compound	symmetry	system	method	remark	result	experiment
monoclinic AlIn2N3	C2/m	-	rev-vdW-DF2	-	D_calc 4.858 g/cm³; mean distance to the closest neighbouring atom 1.940 angstrom; unit-cell edge length a 14.69 angstrom; unit cell dimension b 3.322 angstrom; c-axis lattice parameter 9.247 angstrom; interaxial angle β in the conventional cell 115.2 degrees	-
1T-SnSe2	P-3m1	-3% biaxial strain in the (0001) plane	PBE+D3(BJ)	doubtful	direction-averaged optical dielectric constant 12.02	unstrained SnSe2 (P-3m1): electronic permittivity = 10.7 (in the basal plane, infrared reflectivity)
hexagonal Ba3BPO7	P6_3mc	-	PET-OMAD-S (machine-learned potential)	-	atomic volume 16.0 Å³/atom	-
wurtzite Si0.5Ge0.5	-	(0001) biaxial strain, ε = +4.5%	r2SCAN	-	atomic volume 23.2 Å³/atom	-
orthorhombic InGaPAs	Pmm2	-	PBE	-	E_f -0.29 eV per atom	-
tetragonal Ti2Nb2VN5	I4mm	-	PBEsol	-	D(E) averaged from about 0.2 eV below to about 0.2 eV above EF 0.512 states/eV per atom	-
monoclinic V2TaTiC4	P2/c	(100) biaxial strain, ε = +0.75%	PBE	-	unit-cell edge length a 5.223 angstrom; unit cell dimension b 6.119 angstrom; c-axis lattice parameter 5.292 angstrom; D_calc 7.898 g/cm³; mean distance to the closest neighbouring atom 2.117 angstrom; d_min(V–first shell) 2.090 angstrom	-
rhombohedral Cd2TiSnO6	R3	(0001) biaxial strain, ε = +1%	LAK	doubtful	directionally averaged hole effective mass (harmonic mean) 1.504 m_0	-